Relaxed structures from a DFT study of the aqueous cleavage of the Si-O bond of Si(OH)2F-OH by HF with H3O⁺; 3 further explicit waters, its parts already together

They can include metastable forms and fragments. Learned potentials proposed many of the starting structures.

The products' complex (2 F, 13 H, 7 O and 1 Si atoms, charge +1, singlet), relaxed in B3LYP-D4 in a continuum of water:
23
pbc="F F F"
O 0.995 1.176 0.886
Si 0.775 -0.223 1.643
O -0.344 -1.144 0.954
F 2.203 -0.942 1.664
O -0.199 1.181 -2.365
F 0.429 -0.006 3.192
O -1.03 2.525 -0.239
O -1.406 -3.223 2.086
O -0.992 -1.142 -1.728
O 2.263 1.293 -1.653
H 0.224 1.709 0.547
H -0.518 0.212 -2.157
H -0.602 1.756 -1.646
H -0.506 -1.854 -2.173
H -0.744 -1.951 1.418
H -0.968 3.495 -0.244
H -1.925 2.321 0.081
H -1.832 -3.008 2.932
H -0.749 -3.903 2.305
H -0.757 -1.214 -0.773
H 0.812 1.2 -2.176
H 2.786 0.503 -1.864
H 2.086 1.238 -0.69
